Calculated properties

When (benzene)(1,3-cyclohexadiene)ruthenium adsorbed on a full inhibitor layer of (dimethylamino)trimethylsilane (bound by SiMe3(NMe2) → SiC5H14N* + ½ H2; 1.9 per nm²) on clean Ru(0001) (simulation cell cross-section 1.57 nm²) is calculated with transition-state theory on rev-vdW-DF2//r²SCAN+rVV10 (remark: not checked against measurements; with estimated vibrations), the log10 of the rate constant of molecular desorption in s⁻¹ (150 °C) is 12.8.